Computed values

- A15 Ti3Hg [Pm-3n]: DFT (r2SCAN) bulk modulus 122 GPa
- CaMgZn [Pnma]: DFT (r2SCAN) bulk modulus 38 GPa